First-principles data

## SiTe$_{2}$ (0001)/triclinic HfZrO$_{4}$ (101) [baddeleyite (-101)] stack, coincidence cell 3
r2SCAN+rVV10 results
shortest interatomic distance across the interface: 2.01 Å
interface dipole: -0.204 eV

## Re (10$\bar{1}$0)/MgAl$_{2}$O$_{4}$ (100) stack, coincidence cell 3
r2SCAN+rVV10 results
shortest interatomic distance across the interface: 1.92 Å

## cubic TaN (100)/ScPtSb (100) stack
r2SCAN+rVV10 results
shortest interatomic distance across the interface: 2.06 Å
interface dipole: -1.07 eV

## Rh (100)/FeSi (100) stack
r2SCAN+rVV10 results
shortest interatomic distance across the interface: 2.19 Å
interface dipole: 0.510 eV